Simulation summary

crystal & space group & system & theory & remark & result \\
\hline
non-crystalline Si₂N₂O with 1.7 NH₂, 3.4 OH and 3.4 NH terminations per nm² & - & C atom (in CO; bonded to O, and to N and Si of the surface) of reacted CO (turned into CH2NO (with NH2 from the slab, on Si)), adsorbed at an areal density of 0.85/nm² & PBEsol ΔSCF on r2SCAN+rVV10 geometries & its lab check passed, but had no case like this; one small patch, and a learned potential made the glass; the surface is metastable, as it has a lower form; other products may be lower; less sure, as electrons probably drifted into a level that the hole pulls down & C 1s core ionization energy (relative to the vacuum level of the surface with no adsorbate, calibrated using one experimental peak) 292.26 eV \\
interstitial H in amorphous In-Ga oxide (In:Ga = 2:1) & - & mean over sites & HSE06 + transition-state theory with r2SCAN prefactors & a learned potential made the glass; not checked against measurements; in r2SCAN it would probably ionise first at some sites; leaves out hops that are too fast for the theory, which lowers the mean & base-10 logarithm of the transition-state-theory rate (per second) of the lowest-barrier H hop between metal neighbors, q = -1, 400 °C 7.2 \\
gas-phase oxidative addition of H₂S to PtCl₂(CO)₂ to form PtH(SH)Cl₂(CO)₂ & - & - & transition-state theory with Eckart tunneling on ωB97M-V//ωB97X-D3(BJ) & this method missed its lab check on rates; may be far slower at low pressure & log10 of the ratio of reaction rate to collision rate at 100 °C in the high-pressure limit -26.5; log10 of the ratio of reaction rate to collision rate at 200 °C in the high-pressure limit -21.8; log10 of the ratio of reaction rate to collision rate at 300 °C in the high-pressure limit -18.7; log10 of the ratio of reaction rate to collision rate at 400 °C in the high-pressure limit -16.5 \\
cubic diamond (C) & - & substitutional Be complexed with substitutional Be, charge 0, spin 1, about C3v symmetry, nucleus: C with 3 C at 1.51 to 1.52 Å and 1 Be at 1.77 Å, with the most spin, mean of 3 alike & HSE06 & - & ¹³C hyperfine tensor eigenvalue with the smallest absolute value 26.2 MHz; principal ¹³C hyperfine coupling constant of intermediate magnitude 26.9 MHz; largest-magnitude principal component of the carbon-13 HFC tensor 79.4 MHz; part of the ¹³C hyperfine constant a_iso due to core-electron spin polarization -20.0 MHz \\
AlTiN₂ & I4₁/amd, no. 141 & P in an interstitial position, P replaces N and the displaced N goes off-lattice (lowest-energy site), neighbours 3 Al/3 Ti/2 N & r²SCAN & rough, from a coarse k-mesh & relaxation volume ΔV_rel 23.3 Å³ \\
amorphous InGaZnO₄ generated with a cooling rate of 3 K/ps & - & In atom (neighbours O at 2.03, 2.10, 2.12 and 2.12 Å; nearest metal Zn at 3.00 Å; 2.5 Å from the defect) at an O vacancy with one H 4.1 Å away (charge 0; as H on metal; the missing O was bonded to 1 In, 1 Ga and 1 Zn; the metals nearest to the vacant site are In at 2.2 Å, Zn at 2.3 Å, In at 2.5 Å, Zn at 2.5 Å and Zn at 3.2 Å) & r²SCAN & a learned potential made the glass; the structure isn't a minimum in HSE06; it may ionize in a larger cell; this form is never the stable one in HSE06 & s-projected atomic spin population (PAW sphere) 0.022 electrons; p-projected spin density integrated over the atomic PAW sphere 0.007 electrons; local d spin magnetization in the PAW sphere 0.002 electrons \\
antipolar orthorhombic (Pbca) ZrO2 with Ca on 6.25% of the cation sites and Nb on 12.5% of the cation sites & - & stress-free, one quasi-random Zr26Nb4Ca2O64 cell & r²SCAN & not checked against measurements & energy above the polar orthorhombic phase (Pca2_1) -5.6 meV per formula unit \\
zinc blende InP & F4̄3m, no. 216 & Pd hopping between interstitial positions, path: the lowest for long-range travel, charge 0 & HSE06 & the same calculation in r2SCAN missed its lab check & migration volume (positive if pressure raises the barrier) 1.0 Å³; lowest slope of migration energy vs. tensile biaxial strain in the (001) plane among hop orientations -5 meV/%; biaxial strain sensitivity of the activation energy for migration, (001) plane, tension positive, signed maximum over orientations -3 meV/%; minimum strain derivative of the migration barrier over orientations, uniaxial stress along [110] (tensile strain positive) -22 meV/%; maximum strain derivative of the migration barrier over orientations, uniaxial stress along [110] (tensile strain positive) 16 meV/% \\
Cu & Fm-3m & randomly placed Ag atoms on Cu sites, 12.0 per 100 lattice sites, atoms at rest, averaged over directions & PBEsol + Kubo-Greenwood & - & residual resistivity ρ_0 0.93 micro-ohm cm; ρ_res/c (c = defect concentration) 0.077 μΩ cm per % of sites \\
α-cristobalite SiO₂(101) surface with 4.9 single silanol groups per nm² & - & surface O atom (bonded to H and Si, and to Hf of the adsorbate; level with the adsorbate-free surface's top heavy atom) beside the adsorbed product of the step O-Hf(NEtMe)3* + AcOH → O-Hf(NEtMe)2(OAc)* + HNEtMe (earlier: Hf(NEtMe)4 binds at O-H and loses NEtMe as HNEtMe), adsorbed at an areal density of 0.61/nm² & r2SCAN ΔSCF on r2SCAN+rVV10 geometries & its lab check passed, but had no case like this; the product may have lower forms & O 1s core ionization energy (relative to the vacuum level of the surface with no adsorbate, calibrated using one experimental peak) 538.84 eV; binding energy offset of the oxygen 1s photoemission peak from the substrate's own peak 0.87 eV; ΔBE_initial(O 1s) vs. substrate peak 0.73 eV; final-state contribution to the O 1s core-level shift relative to the substrate peak 0.14 eV \\
surface reaction CH₃CH₂I_ads → CH₂CH₂I_ads + H_ads on Rh(111) with 6.0 × 10¹⁴ cm⁻² of preadsorbed Cl & - & A = 1.01 nm² & optB88-vdW//rev-vdW-DF2 & the same calculation in rev-vdW-DF2 missed its lab check on clean surfaces' barriers; any barrier to entering the layer is left out & transition-state energy relative to the gas-phase reactant 0.13 eV \\
free-standing (100) slab of cubic (Fm-3m) ZrO₂ with 6 cation layers & - & H₂O adsorbed on both faces, 1 per 26 Å² on each & LDA on r2SCAN+rVV10 geometries & not checked against measurements; the film left that phase as it relaxed, and what it became depends on the search & slab energy in excess of the bulk crystal and free H₂O at 0 K, divided by the total area of both surfaces 0.134 J/m2; E_rel w.r.t. monoclinic P21/c bulk and H₂O(g) at 0 K 130.8 meV per cation \\
a shorted capacitor of wurtzite Al0.67Sc0.33N (0001) between Nb(111) electrodes & - & 8 cation planes thick, ordered alloy with zigzag chains of the rarer cation, bcc Nb strained to fit the film, abrupt single-domain model & r2SCAN+rVV10 & this method missed its lab check; the electrode is strained by up to 5.3%; includes any change in the interface's bonding & Δφ_Bn on switching P from pointing toward the electrode to pointing away from it 0.21 eV; effective electrode screening length (λ_eff) 0.009 Å \\
amorphous Si3N4 with 4.3 F and 4.3 NH per nm² & - & etch step (*N)2(*NH)SiF + HF(g) → (*N)(*NH)SiF2 + *NH (HF breaking the Si-N back bond (to *N)), at the Si that starts bonded to F at 1.59, N at 1.69, N at 1.80 and N at 1.84 Å, whose 1.80 Å bond breaks, 1.16 nm² cell & r2SCAN+rVV10 & a ligand bridges two atoms, which the equation doesn't show; its edge-sharing tetrahedra may be unusually reactive; one patch of a glass that a learned potential made; one site of one small amorphous model; the surface is metastable, as it has a lower form & dipole change Δμ per cell along the outward surface normal (adsorbed-product state minus starting surface) -0.02 e Å \\
SiH₃SiHSiH₃ on NiSi(111) with mixed Ni/Si termination and a dmap precoverage of 1.9 per nm² & - & 1.54 nm² cell, dmap: 1-dimethylamino-2-propoxide & r2SCAN+rVV10//rev-vdW-DF2 & the same calculation in rev-vdW-DF2 missed its lab check on clean surfaces; the layer has a lower arrangement that the search missed & formation energy with SiH₄(g) and H₂(g) as reference states -0.95 eV \\
amorphous GeS2 & - & reaction Ge-S + H2 → Ge-H + H-S of one molecule with one Ge-S bond, at one 2.25 Å bond picked for a low transition state, with the attacked Ge bonded to 4 S, and the leaving S to 2 Ge at an angle of 104° to the bond, at the transition state & r2SCAN+rVV10 & a learned potential made the glass; other bonds change too; the highest of 2 saddles; a higher saddle may lie on the way & Bader charge on the attacked Ge atom 1.38 e; Bader charge q(S) of the leaving atom -0.72 e; Bader effective charge of the attacking H atom from the molecule -0.10 e; net atomic charge of the transferred H from Bader analysis 0.10 e \\